Simulation summary

Calculations on Ge substituting for N in CdCN2 [R-3m] (6.25% Ge) with r2SCAN+rVV10 yield a total spin magnetic moment of the cell of 0.976 μB and a largest local magnetic moment (spin contribution) of 0.085 μB. With DFT (r2SCAN), we obtain for a neutral P vacancy (site 6 of 6) in InAl3B2P6 [P3m1] (36-atom cell) a total spin magnetic moment of the cell of 1 μB and a largest local magnetic moment (spin contribution) of 0.140 μB. Calculations on Cd incorporated on the Ga sublattice (Cd_Ga) (site 2 of 3) in Ga3Al3AsSb5 [P3m1] (1 in every 12 substituted) with DFT (r2SCAN) (remark: doubtful: the moment doesn't fit the electron count, so bands are partly filled on this k-mesh) yield a total spin magnetic moment of the cell of 0.557 μB and a largest local magnetic moment (spin contribution) of 0.067 μB. Calculations on Si substituting for P (8-fold site) in Sr3Cd2P4 [C2/m] (1 in 16) with hybrid DFT (HSE06) (remark: doubtful) yield a total spin magnetic moment of the cell of 0.500 μB and a largest local magnetic moment (spin contribution) of 0.089 μB. Calculations on P incorporated on the S sublattice (P_S) (site 1 of 3) in Ag2BiAlS4 [Pmn2_1] (x_P = 6.25%) with DFT (r2SCAN) yield a total spin magnetic moment of the cell of 1 μB and a largest local magnetic moment (spin contribution) of 0.230 μB. With DFT-PBEsol, we obtain for Sr substituting for Y in M'-YTaO4 [P2/c] (1 in 4) (remark: doubtful: the moment doesn't fit the electron count, so bands are partly filled on this k-mesh) a total spin magnetic moment of the cell of 0.801 μB and a largest local magnetic moment (spin contribution) of 0.068 μB. With DFT-PBEsol, we obtain for Sn incorporated on the Bi sublattice (Sn_Bi) in Cs4Au2AsBi [Amm2] (1 in every 4 substituted) a total spin magnetic moment of the cell of 1 μB and a largest local magnetic moment (spin contribution) of 0.168 μB. With rMS-RPBEl, we obtain for Se incorporated on the Cl sublattice (Se_Cl) (site 1 of 2) in Cs2NbOCl5 [I4mm] (1 in every 20 substituted) a total spin magnetic moment of the cell of 1.002 μB and a largest local magnetic moment (spin contribution) of 0.506 μB. Calculations on the neutral Ti vacancy (V_Ti) (site 2 of 2) in WTi3O8 [Immm] (36-atom supercell) with HISS yield a total spin magnetic moment of the cell of 2 μB and a largest local magnetic moment (spin contribution) of 0.416 μB. Calculations on Ge incorporated on the P sublattice (Ge_P) in Fe2P2O7 (ferrous pyrophosphate) [C2/m] (1 in every 6 substituted) with optB86b-vdW yield a total spin magnetic moment of the cell of 25 μB and a largest local magnetic moment (spin contribution) of 3.724 μB. With DFT (r2SCAN), we obtain for Bi incorporated on the Sr sublattice (Bi_Sr) in NaCl-type strontium oxide (1 in every 16 substituted) (remark: doubtful) a total spin magnetic moment of the cell of 0.147 μB and a largest local magnetic moment (spin contribution) of 0.005 μB. Calculations on Te incorporated on the Br sublattice (Te_Br) (6-fold site) in bromide of Millon's base (Hg2NBr) (1 in every 8 substituted) with hybrid DFT (HSE06) (remark: doubtful) yield a total spin magnetic moment of the cell of 0.500 μB and a largest local magnetic moment (spin contribution) of 0.232 μB. With DFT (r2SCAN), we obtain for Si incorporated on the P sublattice (Si_P) in ZrP2O7 (zirconium pyrophosphate) [Pnnm] (1 in every 8 substituted) a total spin magnetic moment of the cell of 1 μB and a largest local magnetic moment (spin contribution) of 0.282 μB. Calculations on ZnAg5Nb2S8 [P1] (pair in the close arrangement) with r2SCAN+D3(BJ)-ATM yield a total spin magnetic moment of the cell of 2 μB and a largest local magnetic moment (spin contribution) of 0.500 μB. Calculations on As incorporated on the Te sublattice (As_Te) in K2Na2SeTe [P4mm] (1 in every 8 substituted) with r2SCAN+D3(BJ)-ATM yield a total spin magnetic moment of the cell of 1 μB and a largest local magnetic moment (spin contribution) of 0.548 μB. With mBEEF, we obtain for a neutral In vacancy (site 1 of 3) in In6AlPAs6 [Imm2] (28-atom cell) (remark: doubtful: the moment doesn't fit the electron count, so bands are partly filled on this k-mesh) a total spin magnetic moment of the cell of 0.854 μB and a largest local magnetic moment (spin contribution) of 0.183 μB. With SCAN+rVV10, we obtain for the neutral Cl vacancy (Vac_Cl) in CsCrVCl6 [P312] (27-atom supercell) a total spin magnetic moment of the cell of 19 μB and a largest local magnetic moment (spin contribution) of 3.694 μB. Calculations on N incorporated on the O sublattice (N_O) in Cd2OS [P3m1] (x_N = 11.1%) with hybrid DFT (HSE06) (remark: doubtful) yield a total spin magnetic moment of the cell of 0.002 μB and a largest local magnetic moment (spin contribution) of 0.001 μB. With PBEsol+SOC, we obtain for Sb incorporated on the S sublattice (Sb_S) in Mg4STe3 [Pmn2_1] (1 in every 4 substituted) a total spin magnetic moment of the cell of 0.907 μB, a largest local magnetic moment (spin contribution) of 0.210 μB and a maximum on-site orbital magnetic moment (absolute value) of 0.071 μB. Calculations on Te incorporated on the Ta sublattice (Te_Ta) in trirutile Ta2VO6 (x_Te = 12.5%) with SCAN+rVV10 (remark: not the ground state) yield a total spin magnetic moment of the cell of 11 μB and a largest local magnetic moment (spin contribution) of 2.360 μB. Calculations on Sb incorporated on the Te sublattice (Sb_Te) (6-fold site) in La2Te3MoO12 [Pnma] (1 in every 12 substituted) with PBEsol+SOC yield a total spin magnetic moment of the cell of 0.999 μB and a maximum on-site orbital magnetic moment (absolute value) of 0.005 μB. Calculations on the neutral In vacancy (V_In) (site 1 of 2) in CaIn2SnO6 [R3] (30-atom supercell) with DFT (r2SCAN) yield a total spin magnetic moment of the cell of 2.999 μB. With optB88-vdW, we obtain for Se incorporated on the Br sublattice (Se_Br) in Cs2GeCl5Br [I4mm] (1 in every 4 substituted) a total spin magnetic moment of the cell of 1 μB and a largest local magnetic moment (spin contribution) of 0.801 μB. Calculations on the neutral O vacancy (V_O) (next to 1 Rh) in Ba3Rh2BiO9 [P-3m1] (30-atom supercell) with optB88-vdW yield a total spin magnetic moment of the cell of 3.999 μB and a largest local magnetic moment (spin contribution) of 0.759 μB. With DFT-PBEsol, we obtain for Ti substituting for Zn in Cu2ZnGeTe4 [I-42m] (1 in 4) (remark: doubtful: the moment doesn't fit the electron count, so bands are partly filled on this k-mesh) a total spin magnetic moment of the cell of 0.512 μB and a largest local magnetic moment (spin contribution) of 0.313 μB. With hybrid DFT (HSE06), we obtain for P incorporated on the vanadium sublattice (P_V) (site 1 of 3) in V5S8 (pentavanadium octasulfide) [C2/m] (x_P = 5%) a total spin magnetic moment of the cell of 34 μB and a largest local magnetic moment (spin contribution) of 1.947 μB. With BLYP, we obtain for P incorporated on the O sublattice (P_O) (next to 5 Li and 1 Nb) in cation-ordered rock-salt lithium orthoniobate (1 in every 16 substituted) a total spin magnetic moment of the cell of 1 μB and a largest local magnetic moment (spin contribution) of 0.595 μB. With DFT (r2SCAN), we obtain for the neutral Cu interstitial (Cu_i) in CsFeMo2O8 [P-3] (36-atom supercell) (remark: not the ground state) a total spin magnetic moment of the cell of 14 μB and a largest local magnetic moment (spin contribution) of 3.926 μB. Calculations on Fe incorporated on the Sn sublattice (Fe_Sn) (site 3 of 4) in HfSn4S3Se7 [P3m1] (1 in every 12 substituted) with DFT-PBEsol yield a total spin magnetic moment of the cell of 1.91 μB and a largest local magnetic moment (spin contribution) of 1.994 μB. With r2SCAN+D3(BJ), we obtain for S substituting for Br in RhTe6Br3 [R-3c] (1 in 12) a total spin magnetic moment of the cell of 1 μB and a largest local magnetic moment (spin contribution) of 0.121 μB. With DFT-PBEsol, we obtain for Mn substituting for Cu in SrYCuSe3 [Cmcm] (1 in 6) (remark: doubtful: the moment doesn't fit the electron count, so bands are partly filled on this k-mesh) a total spin magnetic moment of the cell of 4.215 μB and a largest local magnetic moment (spin contribution) of 3.576 μB. Calculations on the neutral Nb vacancy (V_Nb) in Cs5Nb2S4Br9 [Immm] (40-atom supercell) with DFT (r2SCAN) yield a total spin magnetic moment of the cell of 1 μB and a largest local magnetic moment (spin contribution) of 0.343 μB.